Computed values

CuDy2SrO5 (space group Pnma)
functional: r2SCAN+U
remark: 4f levels left out
calculated minimum direct energy gap: 2.23 eV